Calculated properties

Sr,Ta-codoped polar orthorhombic HfO2 (Pca2₁) with 6.25% Sr and 12.5% Ta on the cation sites, zero external stress, random alloy modelled by one Hf26Ta4Sr2O64 SQS by r²SCAN+rVV10 -> V per cation 33.58 Å3, mean polar off-site displacement of the anion sublattice from fluorite 0.261 Å
wurtzite GaN co-doped with Zn (8.33% of cation sites) and Zr (8.33% of cation sites), (0001) film, 0% biaxial strain, one Ga40Zn4Zr4N48 SQS, lowest-barrier unconstrained switching path found, 48 f.u. by r²SCAN+rVV10 -> volume per cation site (TS) 23.80 Å3, axial ratio c/a of the saddle-point configuration 1.641, theoretical E_gap (at the transition state) 1.91 eV
wurtzite AlN with Sr on 4.17% of the cation sites and Zr on 4.17% of the cation sites, stress-free, one quasi-random Al44Sr2Zr2N48 cell, uniform polarization reversal through the layered hexagonal structure by r²SCAN+rVV10 -> volume per cation site (TS) 20.66 Å3, axial ratio c/a of the saddle-point configuration 1.283, theoretical E_gap (at the transition state) 2.68 eV
wurtzite-type BeO with zinc substituted on 8.33% of the cation sites, zero stress, single Be44Zn4O48 SQS, homogeneous polarization switching via the nonpolar h-BN-like phase by r²SCAN+rVV10 -> volume per cation site (TS) 16.63 Å3, axial ratio c/a of the saddle-point configuration 1.871, theoretical E_gap (at the transition state) 5.87 eV
zinc blende ZnO with Li on 8.33% of the cation sites and Sc on 8.33% of the cation sites, stress-free, one quasi-random Zn40Li4Sc4O48 cell by r²SCAN+rVV10 -> V per cation 23.52 Å3
wurtzite ZnO doped with Y (8.33% of cation sites), charge-compensated by cation vacancies (4.17% of cation sites), zero stress, single Zn42Y4O48 SQS, homogeneous polarization switching via the nonpolar h-BN-like phase by r²SCAN+rVV10 -> volume per cation site (TS) 23.04 Å3, axial ratio c/a of the saddle-point configuration 1.297, theoretical E_gap (at the transition state) 1.44 eV
h-BN-like GaN with 33.3% Lu substitution on the cation sublattice, layers constrained to be planar, -2% biaxial strain relative to the wurtzite phase's (0001) plane, one Ga32Lu16N48 SQS cell by r²SCAN+rVV10 -> V per cation 25.46 Å3, lattice parameter ratio c/a 1.650, average in-plane stress (positive = tensile, negative = compressive) -18.1 GPa
wurtzite ZnO co-doped with Na (4.17% of cation sites) and Ga (4.17% of cation sites), fully relaxed, one Zn44Na2Ga2O48 SQS, lowest unconstrained polarization switching pathway found for 48 f.u. by r²SCAN+rVV10 -> volume per cation site (TS) 24.04 Å3, axial ratio c/a of the saddle-point configuration 1.597, theoretical E_gap (at the transition state) 1.19 eV
zinc blende Al0.75Sc0.25N with Mg on 8.33% of the cation sites and Ti on 8.33% of the cation sites, stress-free, one quasi-random Al28Sc12Ti4Mg4N48 cell by r²SCAN+rVV10 -> V per cation 23.33 Å3
La,V-codoped polar orthorhombic HfO2 (Pca2₁) with 9.38% La and 9.38% V on the cation sites, zero stress, one Hf26La3V3O64 SQS supercell, coherent switching, oxygen moving across the cation planes, Pbcm pathway by r²SCAN+rVV10 (remark: the polar phase is strongly distorted) -> volume per cation site (TS) 33.24 Å3, theoretical E_gap (at the transition state) 1.96 eV
barium-doped Hf0.5Zr0.5O2 in the polar Pca2_1 phase, Ba on 6.25% of cation sites with compensating V_O on 3.12% of O sites, ε_xx = ε_yy = 0% referred to the polar phase's (001) plane, this phase's own lowest-energy orientation, one SQS realization, Hf15Zr15Ba2O62 by r²SCAN+rVV10 -> V per cation 34.15 Å3, average in-plane stress (positive = tensile, negative = compressive) 0.0 GPa
flat-held layered hexagonal Al0.75Sc0.25N containing P substituents on 2.08% of anion sites, zero external stress, random alloy modelled by one Al36Sc12PN47 SQS by r²SCAN+rVV10 -> V per cation 21.57 Å3, lattice parameter ratio c/a 1.265
calcium-doped HfO2 in the polar Pca2_1 phase, Ca on 6.25% of cation sites with compensating V_O on 3.12% of O sites, (111) epitaxial film, biaxial strain of +2%, alloy modelled by one Hf30Ca2O62 SQS, spatially uniform switching via a tetragonal structure by r²SCAN+rVV10 (remark: the tetragonal structure is distorted) -> volume per cation site (TS) 33.99 Å3, theoretical E_gap (at the transition state) 4.19 eV
Y,Ti-codoped polar orthorhombic (Pca2_1) HfO2 with Y on 12.5% and Ti on 6.25% of the cation sites and compensating vacancies on 3.12% of the O sites, fully relaxed, one Hf26Y4Ti2O62 SQS, lowest unconstrained polarization switching pathway found for 32 f.u. by r²SCAN+rVV10 (remark: the polar phase is strongly distorted) -> volume per cation site (TS) 33.81 Å3, theoretical E_gap (at the transition state) 3.43 eV
erbium-doped HfO2 in the polar Pca2_1 phase, Er on 6.25% of cation sites with compensating V_O on 1.56% of O sites, (001) epitaxial film, biaxial strain of -2%, alloy modelled by one Hf30Er2O63 SQS, spatially uniform switching via a tetragonal structure by r²SCAN+rVV10 (remark: 4f levels left out) -> volume per cation site (TS) 32.52 Å3, theoretical E_gap (at the transition state) 4.31 eV
B3-type ZnO:Hf with cation-site occupancies of 4.17% Hf and 4.17% compensating vacancies, zero external stress, random alloy modelled by one Zn44Hf2O48 SQS by r²SCAN+rVV10 -> V per cation 23.28 Å3